First-principles data

1. amorphous SiO2 with 4.1×10¹⁴ OH/cm², tricarbonyl(trimethylenemethane)ruthenium adsorbed on a full inhibitor layer of pivalic acid (bound by tBuCOOH + OH* → C5H9O2* + H2O; 2.8 per nm²), 1.45 nm² cell, gas at 10 Pa: transition-state theory on optB88-vdW//r2SCAN+rVV10 (remark: not checked against measurements; one patch of a glass that a learned potential made; the slab has a lower form; with estimated vibrations) log10 of the fractional coverage of physisorbed or chemisorbed intact molecules in equilibrium with the gas at 250 °C, not counting reactions -5.9
2. clean W(110) surface, MoCl5 adsorbed on a full inhibitor layer of ethanol (bound by EtOH → C2H5O* + ½ H2; 6.7 per nm²), less one molecule per cell,, 1.48 nm² cell, gas at 10 Pa: transition-state theory on optB88-vdW//r2SCAN+rVV10 (remark: not checked against measurements; each molecule is taken to wait as the bound ion; it binds more strongly between the inhibitors; the adsorbed precursor is ionized, so this holds only at about one per cell; the reference layer relaxed to a lower form; with estimated vibrations) log10 of the fractional coverage of physisorbed or chemisorbed intact molecules in equilibrium with the gas at 400 °C, not counting reactions 0.0